DFT results

optB88-vdW//rev-vdW-DF2 predicts that the surface reaction NH3_ads → NH2_ads + H_ads on Mo(110) with 8.0 × 10¹⁴ cm⁻² of preadsorbed O (1.12 nm² cell) (remark: the same calculation in rev-vdW-DF2 missed its lab check on clean surfaces' barriers) has an ETS − EIS, with the adsorbed reactant as initial state of 1.05 eV, a reverse activation energy relative to the separately adsorbed products of 1.30 eV and a change in transition-state energy from the clean surface, with both energies relative to the gas of 0.16 eV. optB88-vdW//rev-vdW-DF2 predicts that the reaction SiH* → H* + Si* on Si-terminated C49-TiSi2(021) (axes a < c < b) (remark: the same calculation in rev-vdW-DF2 missed its lab check) has an ETS − EIS, with the adsorbed reactant as initial state of 0.39 eV. RPBE//rev-vdW-DF2 gives the reaction Al(CH3CH(CH2)CH3)2(Cp)* → Al(CH3CH(CH2)CH3)(Cp)* + CH3CH(CH2)CH3* on Al-terminated θ-CuAl2(001) (remark: the reactant is unbound in this method, so this means little) an ETS − EIS, with the adsorbed reactant as initial state of 0.22 eV. rev-vdW-DF2 gives the reaction AlH(acac)* → AlH* + acac* on Ni(111) (acac: acetylacetonate) (remark: this method missed its lab check; only an estimate, as no saddle converged; further bonds break past the saddle) an ETS − EIS, with the adsorbed reactant as initial state of 2.13 eV. r2SCAN+rVV10//rev-vdW-DF2 predicts that the surface reaction cyclo[CH(SiH2)CHCHCHCH](ads) → cyclo[CH(SiH)CHCHCHCH](ads) + H(ads) on CoSi(100) with mixed Co/Si termination (remark: the same calculation in rev-vdW-DF2 missed its lab check; the slab's lower magnetic state isn't used; the top lies below the separated reactants or products) has an ETS − EIS, with the adsorbed reactant as initial state of 0.32 eV. r2SCAN+rVV10//rev-vdW-DF2 predicts that the dissociation of adsorbed CH3CNCH3 into adsorbed CH3NCCH2 and adsorbed H on the Ru/Si-terminated (110) surface of CsCl-type RuSi (remark: the same calculation in rev-vdW-DF2 missed its lab check) has an ETS − EIS, with the adsorbed reactant as initial state of 0.85 eV. RPBE//rev-vdW-DF2 gives the reaction CCH2OH* → CH2C* + OH* on Co(0001) an ETS − EIS, with the adsorbed reactant as initial state of 0.91 eV. r2SCAN+rVV10//rev-vdW-DF2 gives the surface reaction PFO_ads → PO_ads + F_ads on single-crystal Rh(111) (remark: the same calculation in rev-vdW-DF2 missed its lab check; the slab's lower magnetic state isn't used) an ETS − EIS, with the adsorbed reactant as initial state of 0.98 eV. r2SCAN+rVV10//rev-vdW-DF2 predicts that Mo(NH)Cl* dissociation to MoCl* + NH* on β-Mo2N(001) (Mo/N termination) (remark: the same calculation in rev-vdW-DF2 missed its lab check) has an ETS − EIS, with the adsorbed reactant as initial state of 1.39 eV. rev-vdW-DF2 predicts that BHOC(CH3)(CHC(CH3)(O))* → acac* + BH* on Ru(10-11) (acac: acetylacetonate) (remark: this method missed its lab check; a lower path, on which other bonds change too, may exist; the barrier may be too low, as DFT didn't follow the whole path) has an ETS − EIS, with the adsorbed reactant as initial state of 1.05 eV. r2SCAN+rVV10//rev-vdW-DF2 predicts that the surface dissociation step CHC* + * → C2* + H* on Al/Ni-terminated NiAl(110) (remark: the same calculation in rev-vdW-DF2 missed its lab check) has an ETS − EIS, with the adsorbed reactant as initial state of 1.29 eV. r2SCAN+rVV10//rev-vdW-DF2 predicts that the reaction Ti(N(CH3)2)* → Ti(CH3NCH2)* + H* on Si-terminated TiSi(210) (axes b < c < a) (remark: the same calculation in rev-vdW-DF2 missed its lab check; the barrier may be too low, as DFT didn't follow the whole path) has an ETS − EIS, with the adsorbed reactant as initial state of 0.87 eV. optB88-vdW//rev-vdW-DF2 gives loss of one F atom from adsorbed SiF2 to the surface, forming SiF* and F*, on Si-terminated CoSi2(111) (remark: the same calculation in rev-vdW-DF2 missed its lab check) an ETS − EIS, with the adsorbed reactant as initial state of 1.04 eV and an Ea,app (from the gas-phase reactant) of -0.90 eV. rev-vdW-DF2 predicts that the elementary step Al(N(CH3)2)(C2H5)2* → N(CH3)2* + Al(C2H5)2* on Al3Ti(110) with Al termination (remark: this method missed its lab check) has an ETS − EIS, with the adsorbed reactant as initial state of 1.04 eV and an Ea,app (from the gas-phase reactant) of -0.81 eV. optB88-vdW//rev-vdW-DF2 predicts that the reaction Rh(acac)(CO)* → Rh(acac)* + CO* on Al/Rh-terminated RhAl(110) (acac: acetylacetonate) (remark: the same calculation in rev-vdW-DF2 missed its lab check; an earlier saddle may be higher) has an ETS − EIS, with the adsorbed reactant as initial state of 0.46 eV. rev-vdW-DF2 gives decomposition of adsorbed Ti(NH)I3 to adsorbed TiI3 and adsorbed NH on N/Ti-terminated TiN(100) (remark: this method missed its lab check) an ETS − EIS, with the adsorbed reactant as initial state of 2.62 eV.